Simulation summary

At the r²SCAN+rVV10 level, the reaction O-H* + SiH3Me → O-SiH2Me* + H2 (SiH3Me = methylsilane) on amorphous SiO2 with 4.1 OH per nm² (1.45 nm² cell) (remark: one patch of a glass that a learned potential made; the slab has a lower form) shows a Si–O bond length of the newly formed bond in the product of 1.67 Å and a H–O bond length of the newly formed bond in the product of 0.97 Å.

At the PBEsol level, polar orthorhombic (Pca21) ZrO2 with Gd on 6.25% of the cation sites and Nb on 6.25% of the cation sites (stress-free, one quasi-random Zr28Gd2Nb2O64 cell) (remark: not checked against measurements) shows a mean optical dielectric constant of 5.58.

At the r²SCAN on r²SCAN+rVV10 geometries level, a surface Rh atom (bonded to 9 Rh, and to N and Si of the adsorbate; 0.1 Å above the adsorbate-free surface's top heavy atom) beside reacted SiMe3(NHSiMe3) (split into C4H13NSi2 (on Rh) and 2 × CH3 (on Rh)) on bare Rh(111) surface (coverage = 1.01/nm2) (remark: other products may be lower) shows a Bader charge on Rh in the ground state of 0.07 e and a Rh Bader charge (core-hole state, incl. hole charge) of -0.04 e.

According to ωB97M-V//r²SCAN+rVV10, the reaction Hf(acnac)* + F* + Hacnac(g) → Hf(acnac)2* + HF(g) (acnac = 4-iminopent-2-en-2-olate) at a top Hf atom (originally bonded to already come out onto the surface, 6.3 Å from its site, and has 6 F) on fluorinated monoclinic HfO2(-111), with 18.3 F per nm² (in a rebuilt form of the surface, 1.31 nm² cell) (remark: not checked against measurements; the surface has many rebuilt forms, and lower ones may exist; the surface is metastable, as it has a lower form) has an energy of reaction for ligand uptake of -0.87 eV.

According to HSE06 on r²SCAN geometries, an In atom (bonded to 5 O; 3.68 Å from the defect) at an O vacancy (charge 0; the missing O was bonded to 3 In; nearest metals In at 1.7 Å, In at 1.9 Å, In at 2.0 Å, Zn at 3.1 Å and Zn at 3.4 Å) in InGaZnO4 in a low-density amorphous state at 4.75 g/cm³ (remark: such values missed their lab check, which had only other elements; a learned potential made the glass) has a ¹¹⁵In quadrupolar coupling constant C_Q of 429 MHz.

According to r²SCAN+rVV10//rev-vdW-DF2, SiHCH2CHCH2* dissociation to SiCH2CHCH2* + H* on Si-terminated RhSi(011), a MnP-type structure indexed with b < a < c (remark: not checked against measurements) has a reaction energy with each species adsorbed separately of 0.11 eV.

At the HSE06 on r²SCAN geometries level, an O atom (bonded to 2 In, 1 Ga and 1 Zn; 3.03 Å from the defect) at interstitial H (charge -1; as H on metal; nearest metals Ga at 1.7 Å, Ga at 1.8 Å, In at 2.7 Å, Zn at 3.0 Å and Ga at 3.3 Å) in amorphous In-Ga-Zn-O (In:Ga:Zn = 2:1:2) (remark: such values missed their lab check; a learned potential made the glass; usually not the lowest form at this charge) shows a ¹⁷O quadrupolar coupling constant C_Q of 1.88 MHz.

According to rev-vdW-DF2, the conversion of adsorbed CCH2CH2CCCH2CHC and adsorbed oxygen into adsorbed CCH2CH2CCCHCHC and adsorbed OH on Ir(111) (remark: this method missed its lab check; a much lower path may exist) has a reaction barrier referenced to the separately adsorbed reactants of 1.47 eV.

At the r²SCAN with a full core hole level, an O atom (neighbours In at 2.17 Å (which has 6 O), In at 2.23 Å (5 O), In at 2.23 Å (5 O), In at 2.27 Å (6 O)) in amorphous In-Ga-Zn-O (In:Ga:Zn = 10:1:1) (quenched, defect-free, sample ID 4, 1 eV broadening applied, energy calibrant: measured ZnO peak) (remark: not checked against measurements; a learned potential made the glass) shows a cross section at the 1st of 2 maxima in the O K-edge NEXAFS spectrum of 0.86 Mb and a σ_peak (O K-edge, 2nd of 2 peaks) of 0.81 Mb.

According to optB88-vdW//rev-vdW-DF2, CFCO adsorbed on Ru(0001) (remark: the same calculation in rev-vdW-DF2 missed its lab check) has an energy of formation from H2O(g), CH4(g), HF(g) and H2(g) of 3.11 eV.

According to r2SCAN, an O atom (bonded to 3 In; 3.07 Å from the defect) at an O vacancy (charge 0; the missing O was bonded to 2 In, 1 Ga and 1 Zn; nearest metals Zn at 1.7 Å, Ga at 1.7 Å, In at 2.6 Å, In at 3.0 Å and In at 3.7 Å) in amorphous In-Ga-Zn-O (In:Ga:Zn = 3:2:1) (remark: such values missed their lab check; a learned potential made the glass) has a ¹⁷O quadrupolar coupling constant C_Q of 5.08 MHz and an asymmetry parameter of the nuclear quadrupole interaction of 0.10.

At the PBEsol level, the band of the Mo-F stretch of F bonded to Mo (one mode per cell) at the reacting site after the step O-MoF5* + H2O → O-MoF4(OH)* + HF (earlier: MoF6 binds at O-H and loses F as HF) on α-Al2O3(0001) (hydroxylated, bridging OH: 15.3 nm⁻²) (supercell cross-section 1.4 nm²) (remark: such values missed their lab check in r2SCAN+rVV10; the product may have lower forms) shows a vibrational frequency in the harmonic approximation of 684 1/cm.

At the transition-state theory on r²SCAN+rVV10 level, the reaction HfI4 → HfI3* + I* at a full inhibitor layer of butanethiol (bound by BuSH → C4H9* + S* + ½ H2; 2.7 per nm²) on pristine W(110) (at a gas pressure of 10 Pa, in a 1.48 nm² simulation cell) (remark: not checked against measurements; from a constrained structure, not a true saddle; the inhibitors move aside, over an unknown barrier; the top may be a constrained point on the way into the layer; with estimated vibrations) shows an Arrhenius activation energy referenced to the adsorbed state at 250 °C of 0.53 eV, a log10 of the prefactor of the reaction from the adsorbed state in s⁻¹ at 250 °C of 12.2, a log10(k/s⁻¹) from the adsorbed state at 250 °C of 7.2, a log10 of the reverse rate constant in s⁻¹ at 250 °C of 0.0 and a log10 of the forward turnover frequency in s⁻¹ at 250 °C, neglecting the reverse reaction of -1.0.

At the ωB97M-V/SMD//B3LYP-D4 with 12 explicit outer waters level, ligand substitution in aqueous medium ([Ti(OH)4(H2O)2] + C6H6O ⇄ [Ti(C6H5O)(OH)3(H2O)] + 2 H2O) (ligand, in any protonation state: phenolate) (remark: not checked against measurements, and ωB97M-V/SMD's mean absolute error on binding constants is 1.8 log units) shows a log K at 25 °C of 3.4 and a standard Gibbs energy of reaction (Δ_rG°) at 25 °C of -19.4 kJ/mol.

According to PBE0-D3(BJ)//ωB97X-D3(BJ), the gas-phase dissociative ionization e⁻ + Ir(iPr-amd)(CO) → Ir(CO)⁺ + iPr-amd + 2 e⁻ (iPr-amd: N,N'-diisopropylacetamidinato) (remark: not checked against measurements) has a thermodynamic threshold energy at 0 K of 12.22 eV.

According to RPBE//rev-vdW-DF2, the surface reaction C6H6(ads) + O(ads) → cyclo[CCHCHCHCHCH](ads) + OH(ads) on Mo(321) has a reaction barrier referenced to the separately adsorbed reactants of 1.15 eV.